Crystal  Space group  Case  Functional  Remark  Defect formation energy [eV]
ScHfZr2  No. 123  neutral Zr-on-Hf antisite defect, 32-atom supercell, elemental reference states  DFT (PBEsol)  -  -0.08
Ga4AlAs5  I-4m2  neutral As vacancy (site 1 of 3), 50-atom cell, from the pure elements  DFT (PBEsol)  doubtful  3.52